Calculated properties

[r2SCAN] La3Y2Mg (P4/mmm): interband ε2 (3 eV) = 9.6, interband ε2 (5 eV) = 3.3
[r2SCAN] LaMgZn10 (Pmmm): unscreened plasma energy of free electrons = 5.02 eV, least unscreened plasma energy over polarisations = 3.93 eV, lowest plasmon = 12.06 eV, plasmonic quality −ε1/ε2 at 633 nm = 0.28, sunlight absorbed by an opaque piece = 32 %, daylight through a 10 nm film = 14 %
[r2SCAN+rVV10] GdSI (Pmmn): field gradient Vzz (Gd) = 3.13 ×10²¹ V/m², field gradient's asymmetry (Gd) = 0.11, quadrupole coupling size (Gd) = 96.1 MHz, highest NQR line (Gd) = 48.2 MHz, field gradient Vzz (S) = -0.36 ×10²¹ V/m², field gradient's asymmetry (S) = 0.92
[r2SCAN] V3Cr4Mn (P4/mmm): volume = 13 Å³ per atom
[r2SCAN] Cs3SnF7 (P4/mbm): electrons per atom (filled shells, F 2p) = 5.7, band centre from the valence band top (filled shells, F 2p) = -2.85 eV
[r2SCAN] CaLaNi4Sn2 (P-6m2): unscreened plasma energy of free electrons = 4.83 eV, least unscreened plasma energy over polarisations = 2.71 eV, lowest plasmon = 12.41 eV, plasmonic quality −ε1/ε2 at 633 nm = 0.04, sunlight absorbed by an opaque piece = 43 %, daylight through a 10 nm film = 35 %
[r2SCAN+U] ordered Ba2FeW0.5Mo0.5O6 (C2): electron density of states mass = 2.4 m_e, effective density of conduction states at 300 K = 9.1e+19 per cm³, distance to the next conduction band of its spin = 0.03 eV, hole mass = 18 m_e, hole density of states mass = 21 m_e, effective density of valence states at 300 K = 2.5e+21 per cm³
[r2SCAN] CoNi3Si8 (Pm-3m): unscreened plasma energy of free electrons = 4.77 eV, lowest plasmon = 20.40 eV, sunlight absorbed by an opaque piece = 51 %, daylight through a 10 nm film = 34 %, mean interband ε2 from 800 to 2500 nm = 18
[r2SCAN shifted to the HSE06 gap] Cd2ScNbO6 (P2_1/c): refractive index at 589 nm (at 54° from c) = 2.25, refractive index at 589 nm (along b) = 2.28, refractive index at 589 nm (at 19° from a) = 2.29
[r2SCAN+U+rVV10] RbNaFe2Cl8 (C2/m): electrons per atom (filled shells, Rb 4p) = 6.0, band centre from the valence band top (filled shells, Rb 4p) = -8.57 eV, electrons per atom (filled shells, Fe 3d) = 5.8, band centre from the valence band top (filled shells, Fe 3d) = -5.17 eV, electrons per atom (filled shells, Cl 3p) = 5.6, band centre from the valence band top (filled shells, Cl 3p) = -1.31 eV
[r2SCAN] Y2Pd3AuAl4 (P-4m2): volume = 19 Å³ per atom
[r2SCAN+U] Na2Ba6Mn2Ta2O17 (P-3m1): mean spins with what they induce (Mn) = 2 μB